Computed values

Fr2KTbI6 (space group No. 225); r2SCAN+rVV10 (remark: 4f levels left out); calculated smallest direct gap: 3.74 eV; calculated energy gap including spin-orbit interaction: 3.49 eV; calculated minimum direct band gap with spin-orbit coupling: 3.49 eV
Ca11InP9 (space group No. 45); r2SCAN; calculated smallest direct gap: 1.85 eV
Al(NO3)(SeO4)·7H2O (space group No. 2); HSE06; calculated smallest direct gap: 5.93 eV; calculated energy gap including spin-orbit interaction: 5.90 eV
Li2ScInO4 (space group No. 10); r2SCAN; calculated smallest direct gap: 4.09 eV
KMnThSe4 (space group P21/m); r2SCAN+rVV10; calculated smallest direct gap: 0.60 eV; calculated energy gap including spin-orbit interaction: 0.57 eV
AgHgAlF6 (space group P-31c); HSE06; calculated smallest direct gap: 2.94 eV; calculated energy gap including spin-orbit interaction: 2.84 eV; calculated minimum direct band gap with spin-orbit coupling: 2.85 eV
Ba4AsPO (space group No. 63); HSE06; calculated smallest direct gap: 1.26 eV; calculated energy gap including spin-orbit interaction: 1.21 eV
Rb2Pb3O6 (space group No. 12); r2SCAN; calculated smallest direct gap: 1.56 eV; calculated energy gap including spin-orbit interaction: 1.35 eV